First-principles data

At the r2SCAN+rVV10 level, one Ne atom on free-standing monolayer h-BN with a single B vacancy (at the transition state for passing through) shows a widening of the opening (mean in-plane move of the nearest N atoms away from the guest) of 0.25 Å.